Formula & Symmetry & System & Functional & Remark & Result & experiment \\
\hline
TiMoN & P2$_1$/c & - & DFT (PBEsol) & - & density of electronic states g(E) within roughly 0.4 eV on either side of the Fermi level 0.657 states/eV per atom; energy relative to the Imma ordering -3.359 meV atom⁻¹ & - \\
WReS$_2$Se$_2$ & P3m1 & - & PBE+D3(BJ) & - & density of electronic states g(E) within roughly 0.4 eV on either side of the Fermi level 0.416 states/eV per atom & - \\
Au5Cu3Sn8 & P-3m1 & - & PW91 & - & density of electronic states g(E) within roughly 0.4 eV on either side of the Fermi level 0.348 states/eV per atom & - \\
W$_3$MoTe$_8$ & Pm & +1% biaxial strain in the (001) plane & DFT (PBEsol) & - & density of electronic states g(E) within roughly 0.4 eV on either side of the Fermi level 0.322 states/eV per atom & - \\
Ag$_2$V$_3$S$_6$Te & P$\bar{6}$2m & +2.4% uniaxial strain along [1-100] & PBEsol+SOC & - & density of electronic states g(E) within roughly 0.4 eV on either side of the Fermi level 0.475 states/eV per atom & - \\
Nb$_3$WSi$_2$ & C2 & - & optB88-vdW & - & density of electronic states g(E) within roughly 0.4 eV on either side of the Fermi level 0.735 states/eV per atom & - \\
Sn8C7Ge & P3m1 & +1.6% biaxial strain in the (0001) plane & r2SCAN meta-GGA & - & density of electronic states g(E) within roughly 0.4 eV on either side of the Fermi level 0.104 states/eV per atom & - \\
Zr$_4$As$_5$P$_3$ & Pm & - & DFT (PBEsol) & - & density of electronic states g(E) within roughly 0.4 eV on either side of the Fermi level 0.181 states/eV per atom & - \\
AlGaNAs & Pm & - & r2SCAN meta-GGA & - & density of electronic states g(E) within roughly 0.4 eV on either side of the Fermi level 0.073 states/eV per atom; energy relative to the Cm ordering with 67% unlike pairs -41.65 meV atom⁻¹ & - \\
TaNbC2 & P-6 & - & LDA (VWN) & - & density of electronic states g(E) within roughly 0.4 eV on either side of the Fermi level 0.546 states/eV per atom & - \\
TaNb$_2$Ru$_9$ & P$\bar{3}$m1 & -0.8% biaxial strain in the (10-10) plane & DFT (PBEsol) & - & density of electronic states g(E) within roughly 0.4 eV on either side of the Fermi level 1.085 states/eV per atom; elastic strain energy 3.461 meV atom⁻¹; average in-plane normal stress (+ tensile, − compressive) -4.675 GPa & - \\
Ru$_2$Cu$_5$Al$_5$ & R3 & - & DFT (PBEsol) & - & density of electronic states g(E) within roughly 0.4 eV on either side of the Fermi level 0.445 states/eV per atom & - \\
Co$_3$Al & P$\bar{3}$m1 & - & DFT-LDA & - & density of electronic states g(E) within roughly 0.4 eV on either side of the Fermi level 1.097 states/eV per atom; largest atomic spin magnetic moment 1.595 Bohr magnetons & - \\
Sn2GeSi & Cm & +1.6% uniaxial strain along [100], other dimensions held & DFT-LDA & - & density of electronic states g(E) within roughly 0.4 eV on either side of the Fermi level 0.074 states/eV per atom & - \\
Si$_6$C$_5$Ge & Cm & - & revTPSS & - & density of electronic states g(E) within roughly 0.4 eV on either side of the Fermi level 0.082 states/eV per atom & - \\
Fe$_6$SnPb$_2$Si$_3$ & P3m1 & on the lattice of Fe6SnGe2Si3 & DFT (PBE) & - & density of electronic states g(E) within roughly 0.4 eV on either side of the Fermi level 0.890 states/eV per atom; spin polarisation of the electronic states near the Fermi level -60.49 %; largest atomic spin magnetic moment 1.137 Bohr magnetons & - \\
PtSSe & P1 & - & r²SCAN+rVV10 & - & density of electronic states g(E) within roughly 0.4 eV on either side of the Fermi level 0.151 states/eV per atom & - \\
TiNb$_3$C$_2$N$_2$ & P3m1 & -0.5% biaxial strain in the (0001) plane & r2SCAN meta-GGA & - & density of electronic states g(E) within roughly 0.4 eV on either side of the Fermi level 0.470 states/eV per atom; elastic strain energy 1.210 meV atom⁻¹; average in-plane normal stress (+ tensile, − compressive) -3.375 GPa & - \\
Nb$_5$Mn$_5$Si$_6$ & P31m & at 6 GPa & WC & - & density of electronic states g(E) within roughly 0.4 eV on either side of the Fermi level 0.809 states/eV per atom; spin polarisation of the electronic states near the Fermi level -5.66 %; largest atomic spin magnetic moment 2.320 Bohr magnetons & - \\
CaZrCo$_5$Ni$_5$ & Cmm2 & - & DFT-LDA & - & density of electronic states g(E) within roughly 0.4 eV on either side of the Fermi level 1.264 states/eV per atom; spin polarisation of the electronic states near the Fermi level -49.60 %; largest atomic spin magnetic moment 1.458 Bohr magnetons & - \\
spinel dicobalt silicate & - & - & DFT-LDA & - & density of electronic states g(E) within roughly 0.4 eV on either side of the Fermi level 0.602 states/eV per atom; spin polarisation of the electronic states near the Fermi level -95.62 %; largest atomic spin magnetic moment 2.556 Bohr magnetons & Co2SiO4 (olivine, Pnma): ordered moment = 3.3 μB (for Co, neutron diffraction) \\
HfTiV$_2$O$_8$ & P2 & +1.6% biaxial strain in the (001) plane & DFT (PBE) & - & density of electronic states g(E) within roughly 0.4 eV on either side of the Fermi level 0.370 states/eV per atom; spin polarisation of the electronic states near the Fermi level 98.07 %; largest atomic spin magnetic moment 1.065 Bohr magnetons; average in-plane normal stress (+ tensile, − compressive) 3.838 GPa & - \\
tungsten triselenide & P6/mmm & - & DFT (PBE) & - & density of electronic states g(E) within roughly 0.4 eV on either side of the Fermi level 0.754 states/eV per atom & - \\
HfTiO$_2$ & P321 & - & LAK & - & density of electronic states g(E) within roughly 0.4 eV on either side of the Fermi level 0.078 states/eV per atom & - \\
Y2CuGa8 & P4/mmm & -0.5% uniaxial strain along [100] & DFT (PBE) & - & density of electronic states g(E) within roughly 0.4 eV on either side of the Fermi level 0.387 states/eV per atom; elastic strain energy 0.120 meV atom⁻¹; uniaxial normal stress (compression negative) -0.406 GPa & - \\
L11 CoPt & - & no spin & r²SCAN+rVV10 & - & density of electronic states g(E) within roughly 0.4 eV on either side of the Fermi level 1.954 states/eV per atom; ΔE vs. the FM-initialized calculation 732.8 meV per Co atom & - \\
Ga3N2P & P3m1 & - & DFT (PBE) & - & density of electronic states g(E) within roughly 0.4 eV on either side of the Fermi level 0.052 states/eV per atom & - \\
Si$_7$C$_4$Ge$_3$ & Cm & -1.5% uniaxial strain along [001] & PBE+D3 & - & density of electronic states g(E) within roughly 0.4 eV on either side of the Fermi level 0.120 states/eV per atom; elastic strain energy 1.544 meV atom⁻¹; uniaxial normal stress (compression negative) -2.215 GPa & - \\
InCuO & Cmme & - & PBEsol+U & - & density of electronic states g(E) within roughly 0.4 eV on either side of the Fermi level 0.129 states/eV per atom & - \\
Fe13Mn3 & P4/mmm & - & DFT (PBE) & - & density of electronic states g(E) within roughly 0.4 eV on either side of the Fermi level 1.095 states/eV per atom; spin polarisation of the electronic states near the Fermi level 42.26 %; largest atomic spin magnetic moment 2.326 Bohr magnetons & - \\
TaW$_2$MoS$_8$ & Pmm2 & +1.6% uniaxial strain along [100] & DFT (PBEsol) & - & density of electronic states g(E) within roughly 0.4 eV on either side of the Fermi level 0.215 states/eV per atom & - \\
TiMo$_3$S$_8$ & P$\bar{6}$m2 & - & DFT (PBE) & doubtful: the average over energy may be far from the value at the Fermi level itself, and can even change the other way & density of electronic states g(E) within roughly 0.4 eV on either side of the Fermi level 0.128 states/eV per atom & - \\